single Cu adatom at an A-type step on Cu(111) with Ru in every other edge site; GGA-PBEsol (remark: the added element's arrangement is assumed); dNN(Cu) at the step foot: 2.37 Å; Bader net atomic charge at the bottom of the step: 0.03 e; unsigned Hirshfeld atomic spin moment at the foot of the step: 0.00 Bohr magnetons